First-principles data

Compound & Functional & Log10 of the density of mid-gap states [per eV and cm²] & Work of separation [J/m²] \\
\hline
Pd overlayer separated from the (110) face of GaP by 3 silicon planes & GGA-PBEsol & 13.83 & 2.78 \\